Calculated properties

Formula; Case; Method; Remark; Longest silicon-hydrogen bond length in the adsorbate [Å]; Si–Si bond distance in the adsorbate [Å]
Si3H8 on Si-terminated CoSi2(111) with 1.8 preadsorbed PF3 per nm²; 1.12 nm² cell; rev-vdW-DF2; -; 1.50; 2.35
SiH3SiHSiH3 adsorbed on Si-terminated C54-TiSi2(111) precovered with 10.3 CH3 per nm²; 1.36 nm² cell; rev-vdW-DF2; "the surface itself rearranges; the layer has a lower arrangement that the search missed; may include a further rebuilding of the surface"; 1.52; 2.35
Si3H8 adsorbed on Si-terminated Mo3Si(110) precovered with 8.9 Cl per nm²; 1.35 nm² cell; rev-vdW-DF2; -; 1.50; 2.35
Si3H8 on Ni/Si-terminated NiSi(111) with 2.6 preadsorbed PF3 per nm²; 1.16 nm² cell; rev-vdW-DF2; an adsorbed state may be short-lived; 1.56; 2.36
Si2H6 adsorbed on Si-terminated PtSi(011) (axes b < a < c) precovered with 5.1 F per nm²; 1.58 nm² cell; rev-vdW-DF2; it may split as it lands; 1.56; 2.35
Si2H6 at Si-terminated MoSi2(112) (tetragonal polymorph) precovered by 4.0 PF3 per nm²; 1.24 nm² cell; rev-vdW-DF2; "the surface itself rearranges; the layer rearranges into a lower form than its reference; an adsorbed state may be short-lived; the layer has a lower arrangement that the search missed; the search may have missed a lower arrangement of the layer"; 1.55; 2.34